Simulation summary

According to r²SCAN molecular dynamics, a recoiling O atom in MgO (Fm-3m) (bonded to 6 Mg, 184-atom cell at 0 K, kicked along [-0.38 0.53 1], 33° from pointing at a bonded neighbour, on a line that passes 1.1 Å from the Mg atom 1.8 Å ahead, one trajectory after a recoil of 35.7 eV) has a number of surviving Mg vacancies of 0.00, a number of surviving O vacancies of 1, a total number of atoms left in interstitial, off-lattice or antisite positions of 2, a number of atoms relocated to another lattice site of their own species of 1 and a final displacement of the primary knock-on atom of 2.9 Å.